DFT results

We ran r2SCAN meta-GGA on tetragonal Ti5WIr4 [P4/mmm] and found that its real part ε1 of the complex permittivity for 633 nm light is 3.1 and its Im(ε) at 633 nm is 23. We ran r2SCAN meta-GGA on hexagonal Sc2Co3Zn [P63/mmc] and found that its real part ε1 of the complex permittivity for 633 nm light is -5.4 and its Im(ε) at 633 nm is 25.